A Ga atom (in C2H6Ga; bonded to 2 C, and to 3 Co of the surface) of the adsorbed product of the step GaMe3 → GaMe2* + Me* on bare Co(0001) (coverage 1.19 per nm²) was studied in r2SCAN ΔSCF on r2SCAN+rVV10 geometries (remark: its lab check passed, but had no case like this; its calibration, in a metal, may not carry over; the product may have lower forms), where its binding energy of the Ga 2p3/2 photoemission line (zero at the Fermi level, calibrated using one measured line) equals 1116.16 eV.
Within PBEsol ΔSCF on r2SCAN+rVV10 geometries, a Ga atom (in CH2Ga; bonded to C, and to 3 O of the surface) of the adsorbed product of the step O-GaMe2* → O-Ga(CH2)* + CH4 (earlier: GaMe3 binds at O-H and loses Me as CH4) on hydroxylated β-Ga2O3(010), with 5.8 terminal OH and 5.8 bridging OH per nm² (coverage 0.73 per nm²) (remark: its lab check passed, but had no case like this; its calibration, in a metal, may not carry over; the product may have lower forms) is found to have a Ga 2p3/2 binding energy (referenced to the vacuum level of the adsorbate-free surface, calibrated to one measured line) of 1122.65 eV.
A Ga atom (in BrGa; bonded to Br, and to 3 Cu of the surface) of reacted GaBr3 (split into BrGa (on Cu) and 2 × Br (on Cu)) on clean (111) surface of copper (coverage 1.14 per nm²) was studied in RPBE ΔSCF on r2SCAN+rVV10 geometries (remark: its lab check passed, but had no case like this; its calibration, in a metal, may not carry over; other products may be lower), where its binding energy of the Ga 2p3/2 photoemission line (zero at the Fermi level, calibrated using one measured line) equals 1116.86 eV.
A surface Ga atom (bonded to 3 N, and to O of the adsorbate; level with the adsorbate-free surface's top heavy atom) beside intact adsorbed HCOOH on clean GaN(10-10) surface (coverage 1.01 per nm²) was studied in r2SCAN ΔSCF on r2SCAN+rVV10 geometries (remark: its lab check passed, but had no case like this; its calibration, in a metal, may not carry over; at best metastable, as a reacted form is lower), where its Ga 2p3/2 binding energy (referenced to the vacuum level of the adsorbate-free surface, calibrated to one measured line) equals 1121.94 eV.
A surface Ga atom (bonded to 3 As, and to S of the adsorbate; 0.6 Å below the adsorbate-free surface's top heavy atom) beside intact adsorbed H2S on bare In0.5Ga0.5As(110) (coverage 0.69 per nm²) was studied in HSE06 ΔSCF on r2SCAN+rVV10 geometries (remark: its lab check passed, but had no case like this; the alloy is an ordered stand-in; its calibration, in a metal, may not carry over), where its Ga 2p3/2 binding energy (referenced to the vacuum level of the adsorbate-free surface, calibrated to one measured line) equals 1121.91 eV.
Within PBEsol ΔSCF on r2SCAN+rVV10 geometries, a surface Ga atom (bonded to 4 O, and to N of the adsorbate; 1.0 Å below the adsorbate-free surface's top heavy atom) beside the adsorbed product of the step O-Hf(NMe2)3* + H2O → O-Hf(NMe2)2(OH)* + HNMe2 (earlier: Hf(NMe2)4 binds at O-H and loses NMe2 as HNMe2) on amorphous InGaZnO4 surface at a coverage of 6.9 OH per nm² (coverage 0.86 per nm²) (remark: its lab check passed, but had no case like this; one small patch, and a learned potential made the glass; the surface is metastable, as it has a lower form; its calibration, in a metal, may not carry over; the product may have lower forms) is found to have a Ga 2p3/2 binding energy (referenced to the vacuum level of the adsorbate-free surface, calibrated to one measured line) of 1121.60 eV.
A surface Ga atom (bonded to 3 As, and to S of the adsorbate; 0.4 Å below the adsorbate-free surface's top heavy atom) beside intact adsorbed H2S on bare GaAs(110) (coverage 0.74 per nm²) was studied in PBEsol ΔSCF on r2SCAN+rVV10 geometries (remark: its lab check passed, but had no case like this; its calibration, in a metal, may not carry over), where its Ga 2p3/2 binding energy (referenced to the vacuum level of the adsorbate-free surface, calibrated to one measured line) equals 1121.77 eV.
Within r2SCAN ΔSCF on r2SCAN+rVV10 geometries, a Ga atom (in C2H6Ga; bonded to 2 C, and to O of the surface) of reacted GaMe3 (split into C2H6Ga (on O) and C2H6 (with CH3 from the slab, with no bond to the surface)) on low-cristobalite SiO2(101) covered with OCH3 at an areal density of 4.9 nm⁻² (coverage 0.61 per nm²) (remark: its lab check passed, but had no case like this; its calibration, in a metal, may not carry over; other products may be lower) is found to have a Ga 2p3/2 binding energy (referenced to the vacuum level of the adsorbate-free surface, calibrated to one measured line) of 1121.91 eV.